First-principles data

## EuBi2O4Cl in P4/mmm, tetragonal
DFT (r2SCAN) results
density of states within about 0.4 eV of the Fermi level: 0.121 states/eV per atom
spin polarisation near the Fermi level: 99.82 %
largest spin moment on one atom: 5.879 μB

## Mg6In8Ga in R-3, rhombohedral
HSE12 results
calculated band gap: 0.00 eV